1. NiPdF4 in P2/c: r2SCAN+U volume per atom 12 A^3/atom
2. HfY2CaSe6 in Imma: r²SCAN density 5.11 g/cm³, cohesion energy 5.19 eV/atom
3. Ca3CdSe4 in Pm-3m: r2SCAN+rVV10 ΔE_f -1.9 eV/atom
4. AuPtAgO2 in P2/m: r²SCAN (remark: the magnetic order is undecided) net spin moment 0.0 μB/atom
5. Cu2PtSi in Cmcm: r²SCAN volume per atom 13 A^3/atom
6. Ca3SiSe5 in R3m: r²SCAN ΔE_f -1.6 eV/atom
7. ZnGaCN3 in Cc: HSE06+D3 ΔE_f -0.2 eV/atom
8. Sc2MnFeRu2 in Ama2, (011) surface: r²SCAN surface formation energy 1.8 J m-2
9. Ru12Er2Sr3O36 in P-3m1: r²SCAN ΔE_f -1.6 eV/atom
10. ScMn4Si2 in P42/mnm: r²SCAN bulk modulus B 67 GPa
11. Ga5Ni6Hf2 in Pm-3: r²SCAN ΔE_f -0.5 eV/atom
12. CuMn3Ra2As3Te in P4/nmm: HSE computed energy gap 1.0 eV